Simulation summary

[r2SCAN+rVV10] CaSb₂O₄ (P4/mmm): density = 4.43 g/cm³, energy above competing phases = 95 meV/atom, cohesive energy = 4.73 eV/atom
[r2SCAN+U] GdVO3 (Pnma): density = 7.41 g/cm³, energy above competing phases = -74 meV/atom; vs experiment: density 7.41 g/cm³ (perovskite, from unit-cell volume)
[r2SCAN+U] vanadium(II) oxide (Cm): density = 5.53 g/cm³, energy above competing phases = 54 meV/atom; vs experiment: VO (Fm-3m): density 5.758 g/cm³
[r²SCAN] BaGeO₂ (C2/c): density = 4.72 g/cm³, energy above competing phases = 204 meV/atom, cohesive energy = 5.07 eV/atom
[r²SCAN] LiBaP7 (R3m): density = 2.44 g/cm³, energy above competing phases = 113 meV/atom, cohesive energy = 3.48 eV/atom
[r²SCAN] Zr₂AlN MAX phase: density = 5.66 g/cm³, energy above competing phases = 51 meV/atom, cohesive energy = 6.14 eV/atom, states at Fermi level = 0.37 per eV per atom
[r2SCAN+rVV10] lutetium oxide chloride (P2₁3): density = 7.43 g/cm³, energy above competing phases = 120 meV/atom, cohesive energy = 6.25 eV/atom
[r2SCAN+U] Cu₂CrO₅ (copper chromium oxide) (I4₁/a): density = 4.72 g/cm³
[r2SCAN+rVV10] Li5NS (P-6m2): density = 1.54 g/cm³, energy above competing phases = 89 meV/atom, cohesive energy = 3.10 eV/atom
[r²SCAN] burnt lime (P6₃/mmc): density = 3.37 g/cm³, energy above competing phases = 85 meV/atom; vs experiment: CaO (lime, cubic, Fm-3m): density 3.4 g/cm³
[r²SCAN] Ir₃Ge₇ (iridium germanide) (Im3̄m), spin polarization neglected: density = 10.93 g/cm³, cohesive energy = 5.08 eV/atom, states at Fermi level = 0.066 per eV per atom
[r²SCAN] LiMg₂MnH₆ (lithium magnesium manganese hydride) (Fm3̄m): density = 2.65 g/cm³, energy above competing phases = 44 meV/atom, cohesive energy = 2.48 eV/atom
[r2SCAN+rVV10] LaMn₂O₅(OH) (Cm): density = 5.22 g/cm³, cohesive energy = 5.45 eV/atom
[r²SCAN] MgCdSn (F-43m): density = 5.43 g/cm³, energy above competing phases = 29 meV/atom, cohesive energy = 2.11 eV/atom, states at Fermi level = 0.15 per eV per atom
[PBE] BAsO₃ (P2₁/c): density = 2.62 g/cm³, cohesive energy = 5.47 eV/atom
[r2SCAN+U+rVV10] Be₂MnI₆ (beryllium manganese iodide) (Ibam): density = 4.22 g/cm³, energy above competing phases = 43 meV/atom
[r2SCAN+rVV10] Ba2AuBi (I4/mmm): density = 7.90 g/cm³, cohesive energy = 3.70 eV/atom
[r2SCAN+U] MnOs₂O₆ (manganese osmium oxide) (C2/m): density = 8.92 g/cm³, energy above competing phases = -2 meV/atom
[PBE] LaIrAl₂Si (lanthanum iridium aluminum silicide) (I4mm): density = 7.03 g/cm³, energy above competing phases = 9 meV/atom, cohesive energy = 5.44 eV/atom, states at Fermi level = 0.45 per eV per atom
[r2SCAN+U] Rb₂CoPdF₆ (rubidium cobalt palladium fluoride) (P4/mmm): density = 4.98 g/cm³
[r2SCAN+rVV10] Y₂Th₂GeTe₅ (P2/m): density = 6.49 g/cm³, energy above competing phases = 110 meV/atom, cohesive energy = 5.16 eV/atom
[r2SCAN+rVV10] Ta₂BSe₂ (P3̄m1): density = 9.84 g/cm³, cohesive energy = 6.59 eV/atom, states at Fermi level = 0.304 per eV per atom
[r2SCAN+U] NiFe2F6 (C2/m): density = 4.70 g/cm³
[r2SCAN+rVV10] ordered Cs₀.₅Rb₁.₅S (Pmc2₁): density = 3.56 g/cm³, energy above competing phases = 2 meV/atom, cohesive energy = 2.82 eV/atom